We ran DFT-r2SCAN on In₂TeS₄ (I4/m) and found that its mean electron mass is 0.32 m_e.
We ran DFT-r2SCAN on MgHg₂Se₃ (Imm2) and found that its mean electron mass is 0.06 m_e.